Simulation summary

Compound  Symmetry  Functional  Remark  Result
Ba2Hg  P4/mmm  DFT (r2SCAN)  -  largest atomic moment 0.09 μB; magnetisation 0.01 T; size of the spin polarisation at Fermi level 16 %; lead of parallel spins over the best other order 29 meV per magnetic atom
Mn3FeP4  Cc, monoclinic  DFT (r2SCAN)  -  largest atomic moment 2.02 μB; magnetisation 0.66 T; size of the spin polarisation at Fermi level 58 %; lead of parallel spins over the best other order 24 meV per magnetic atom
VO  Cmcm  DFT (r2SCAN)  -  largest atomic moment 2.02 μB; magnetisation 0.00 T; lead of parallel spins over the best other order -529 meV per magnetic atom
Li2Fe2MoO5  P-1, triclinic  r2SCAN+U  -  largest atomic moment 3.43 μB; magnetisation 0.00 T; lead of parallel spins over the best other order -45 meV per magnetic atom
Cs3NiO4  I-42m, tetragonal  DFT (r2SCAN)  -  largest atomic moment 2.12 μB; magnetisation 0.00 T; lead of parallel spins over the best other order -3.3 meV per magnetic atom
LiCeMgAu  P4/nmm, tetragonal  DFT (r2SCAN)  -  largest atomic moment 1.02 μB; size of the spin polarisation at Fermi level 0.0 %
NaGdCu6O8  Pm-3, cubic  DFT (r2SCAN)  -  largest atomic moment 6.86 μB; magnetisation 0.00 T
CsCu2F7  Pmc21, orthorhombic  DFT (r2SCAN)  -  largest atomic moment 1.10 μB; magnetisation 0.00 T; lead of parallel spins over the best other order -212 meV per magnetic atom
GdPtHg  P-62m, hexagonal  DFT (r2SCAN)  -  largest atomic moment 7.13 μB; magnetisation 1.32 T; size of the spin polarisation at Fermi level 19 %; lead of parallel spins over the best other order 14 meV per magnetic atom
TiBr3  P-1, triclinic  r2SCAN+rVV10  -  largest atomic moment 0.83 μB; magnetisation 0.00 T; lead of parallel spins over the best other order -5 meV per magnetic atom
Cs2Cr2O5  I213, cubic  r2SCAN+U  -  largest atomic moment 1.34 μB; magnetisation 0.00 T; lead of parallel spins over the best other order -34 meV per magnetic atom
Ba2ReTcO6  Fm-3m, cubic  hybrid DFT (HSE06)  -  largest atomic moment 1.57 μB; magnetisation 0.00 T
olivine Mn2GeO4  -  r2SCAN+U  -  largest atomic moment 4.27 μB; magnetisation 0.00 T; lead of parallel spins over the best other order -21 meV per magnetic atom
LiFe2AsO6  Pmn21  r2SCAN+U  -  largest atomic moment 3.93 μB; magnetisation 0.00 T; lead of parallel spins over the best other order -119 meV per magnetic atom
BaMn(CO3)F2  P63/m, hexagonal  DFT (r2SCAN)  -  largest atomic moment 4.10 μB; magnetisation 0.00 T; lead of parallel spins over the best other order -12 meV per magnetic atom
ScCr2NbS6  R-3, rhombohedral  r2SCAN+rVV10  -  largest atomic moment 2.89 μB; magnetisation 0.48 T; lead of parallel spins over the best other order 16.1 meV per magnetic atom
GdMg4Pd4Ag  P4/m  DFT (r2SCAN)  -  largest atomic moment 7.07 μB; magnetisation 0.00 T; size of the spin polarisation at Fermi level 0.0 %; lead of parallel spins over the best other order -2 meV per magnetic atom
Ba2Ce2Th3O11  R-3m  r2SCAN+U  the magnetic order is undecided  largest atomic moment 0.91 μB; magnetisation 0.08 T; lead of parallel spins over the best other order 0.0 meV per magnetic atom
CaZn3Mn4O12  Im-3, cubic  DFT (PBE)  -  largest atomic moment 2.31 μB; magnetisation 0.00 T; lead of parallel spins over the best other order -31 meV per magnetic atom
BaSrCrRuO6  F-43m, cubic  DFT (r2SCAN)  -  largest atomic moment 2.19 μB; magnetisation 0.00 T; lead of parallel spins over the best other order -304 meV per magnetic atom
Na2CrO2F  P63mc, hexagonal  DFT (PBE)  -  largest atomic moment 2.39 μB; magnetisation 0.00 T; lead of parallel spins over the best other order -35 meV per magnetic atom
CoVO(AsO4)  C2/c, monoclinic  DFT (r2SCAN)  -  largest atomic moment 2.52 μB; magnetisation 0.12 T; lead of parallel spins over the best other order -17 meV per magnetic atom
PbPdF6  R-3  hybrid DFT (HSE06)  -  largest atomic moment 1.47 μB; magnetisation 0.00 T; lead of parallel spins over the best other order -15 meV per magnetic atom
KCr5S8  C2/m, monoclinic  DFT (r2SCAN)  -  largest atomic moment 2.71 μB